First-principles data

Q: What does r2SCAN+rVV10 give for Co4Ni4As3P (I4mm, tetragonal)?
A: The mixing energy relative to CoNiP and CoNiAs in the P4/nmm structure is 6.677 meV/atom.